- N₂H₄ adsorbed on Ru(101̄5) precovered with 2.2 tmm per nm², 1.35 nm² cell, tmm: trimethylenemethane: rev-vdW-DF2 (remark: the layer rearranges into a lower form than its reference; the layer has a lower arrangement that the search missed; the search may have missed a lower arrangement of the layer) q_Bader(ads) 0.15 e, Δφ on adsorption -0.61 eV, upper end of the adsorbate's harmonic vibrational spectrum 3408 cm⁻¹
- TiSi2 in Cmcm, free-standing 0.45 nm diameter [100] nanowire, 4 atoms per repeat, as TiSi3: r²SCAN N_broken/N_bulk for bonds no longer than 3.1 Å in the ideal cut 53 %, proportion of under-coordinated atoms in the unrelaxed, as-cut geometry 100 %
- aqueous cleavage of the Si-O bond of the silicon oxynitride cluster model Si(NH₂)₂(OH)-OSiH₃ by HF with H₃PO₄, 3 further explicit waters, etchant at 1 mol/L, its parts already together, associative path: ωB97M-V/C-PCM//B3LYP-D4 (remark: this method missed its lab check; probably overstates the barrier, as another protonated group would leave first) maximum Gibbs energy rise from the reactants or any on- or off-path minimum to a later transition state at 25 °C 69.4 kJ mol⁻¹, common logarithm of the transition-state theory (TST) rate per bond per second with 1 molar pre-associated etchant at 25 °C 0.6
- low quartz (silica), Fᵢ–S_O center, charge +1, C1 symmetry: HSE06 at r2SCAN's lattice F–S bond length at the defect 1.605 Å
- initially bare amorphous HfO₂, then with 2.5 HF per nm² added, recoil ejection of OH from the surface, kick along the outward normal to the group OH as a whole, which has 3 O-Hf bonds to the surface and whose O lies 1.76 Å below the highest atom, 1.19 nm² cell at 0 K, one trajectory after a recoil of 8.592 eV: r2SCAN molecular dynamics (remark: a learned potential made the glass) magnetisation integrated within the OH group's atomic spheres at t = 5.58 fs 0.00 μ_B, magnetisation integrated within the OH group's atomic spheres at t = 11.76 fs 0.00 μ_B, magnetisation integrated within the OH group's atomic spheres at t = 19.24 fs 0.00 μ_B, magnetisation integrated within the OH group's atomic spheres at t = 27.98 fs 0.00 μ_B, magnetisation integrated within the OH group's atomic spheres at t = 36.98 fs 0.36 μ_B, magnetisation integrated within the OH group's atomic spheres at t = 48.85 fs 0.47 μ_B
- SiH₄* dissociation to SiH₃* and H* on the Co/Si-terminated CoSi(100) surface at a preadsorbed CO coverage of 3.4 nm⁻², 1.17 nm² cell: RPBE//rev-vdW-DF2 (remark: the clean surface's value is doubtful) ΔE_a,app (covered − clean), with gas-phase reference states 0.02 eV
- amorphous In-Ga-Zn oxide (In:Ga:Zn = 5:1:6), O atom (bonded to 4 In; to 3 In and 1 Zn without the defect; 2.38 Å from the defect) at an O vacancy holding one H (charge -1; as H on metal; the missing O was bonded to 3 In and 1 Zn; nearest metals Zn at 1.7 Å, In at 1.9 Å, In at 2.7 Å, Zn at 3.1 Å and In at 3.2 Å): LAK on r2SCAN geometries (remark: such values missed their lab check; a learned potential made the glass; metals trap two of the electrons, and in HSE06 such forms are almost never as stable as charge +1) oxygen-17 quadrupolar coupling C_Q 3.43 MHz
- regular C-C bond with an added F atom near the SiO₂/polar-face 4H-SiC interface (model 4), 1.1 Å into the 4H-SiC from interface 1, the Si face, (0001), of 4H-SiC against SiO2: HSE (remark: one site in one model; the passivant doesn't stay bonded at the defect; its depth differs with its charge; not checked against measurements) fluorine binding energy (positive when bound, relative to the free atom) for a charge-conserving reaction at q = -1 5.11 eV, binding energy relative to an isolated F atom with the Fermi level at midgap of 4H-SiC (positive = bound) 2.32 eV, energy cost of removing the bound F as a free atom with E_F at the conduction band edge of 4H-SiC 3.89 eV